Computed values

* C30H34Co2N4O8 in P-1: r2SCAN+rVV10 M_tot (monolayer) 6 μB per formula unit
* C24H16Cu4N30 in P-1: r2SCAN+rVV10 M_tot (monolayer) 4 μB per formula unit